Q: What does r²SCAN+rVV10 give for KLaPt2O6 [C2/m]?
A: The magnetization M is 0.00 Bohr magnetons per atom.

Q: What does r²SCAN+U give for GeVBr2Cl2 [I212121]?
A: The magnetization M is 0.00 Bohr magnetons per atom.

Task: estimate the DFT (r2SCAN) result for Rb3IO5 [Cmcm].
Answer: magnetization M 0.00 Bohr magnetons per atom

Q: What does DFT (r2SCAN) give for Al3Pd2Y [P6/mmm, No. 191]?
A: The magnetization M is 0.00 Bohr magnetons per atom.

Q: What does DFT-PBE give for SnNiLu [P-62m, No. 189]?
A: The magnetization M is 0.00 Bohr magnetons per atom.

Task: estimate the DFT (r2SCAN) result for Zn12Ag3IrRh8 [I4/mmm, No. 139].
Answer: magnetization M 0.00 Bohr magnetons per atom

Q: What does HSE06+D3 give for KSbS2 [Pna21, No. 33]?
A: The magnetization M is 0.00 Bohr magnetons per atom.

Q: What does DFT (r2SCAN) give for Pb2ZnF6 [I4/mmm]?
A: The magnetization M is 0.00 Bohr magnetons per atom.